DFT results

formula  space group  method  result
iron cobalt aluminum carbide FeCo₂AlC  P4/mmm, tetragonal  DFT-r2SCAN  log moment slope with log volume 2.72; hydrostatic bulk modulus 202 GPa
Be2Si2As3P  C2  DFT-r2SCAN  bulk modulus 88 GPa